* SnSiC2 (space group P3m1): PBE formation energy 0.41 eV/atom
* TiNb2MoSi8 (space group C222): PBEsol formation energy -0.61 eV/atom
* Cs2PtCl3Br3 (space group R3m): PBE formation energy -1.24 eV/atom
* Ca4InAuN2 (space group Amm2): WC formation energy -0.96 eV/atom
* Be3La2As4 (space group P-6m2): MACE-MPA-0 (machine-learned potential) formation energy -0.60 eV/atom
* rock-salt yttrium monoantimonide (space group Fm-3m): PET-OMat-S (machine-learned potential) formation energy -1.16 eV/atom [experimental value: formation enthalpy = -53 kcal/mol (NaCl type)]
* AsNbO4 (space group Pna21): PBEsol formation energy -2.12 eV/atom
* Al2B3As5 (space group R3m): PBEsol formation energy 0.04 eV/atom